Simulation summary

| formula | case | method | min. O-Al bond distance [Å] | longest O-Al bond distance [Å] | substrate–adsorbate bond distance d(O–In) [Å] |
|---|---|---|---|---|---|
| bare α-Al2O3(0001) | surface O atom (bonded to 3 Al, and to In of the adsorbate; 0.1 Å below the adsorbate-free surface's top heavy atom; one of 3 alike) beside intact adsorbed InCl3, coverage 0.73 per nm² | r2SCAN+rVV10 | 1.78 | 2.02 | 2.18 |